When SnO(SO4) in #52 is calculated with hybrid DFT (HSE06), the energy of formation is -1.41 eV/atom.
We ran DFT (r2SCAN) on the (20-21) surface of Zr2O2Te in P-3m1 and found that its work function is 3.93 eV.